Calculated properties

1. interstitial N at the coincidence interface of tetragonal WSi2(110) with N-terminated TiN(111), one solute atom per 0.71 nm², matched at 4:9 surface cells, rotated by 0.2°, TiN strained by 1.2% and 0.4%: PBEsol (remark: the same calculation in r2SCAN missed its lab check; an idealized interface, with no sites tried inside the TiN; the fracture surfaces are metastable) Rice-Wang embrittlement energy per solute atom, signed negative for embrittlers and positive for cohesion enhancers, solute ending up on the TiN fracture surface 0.85 eV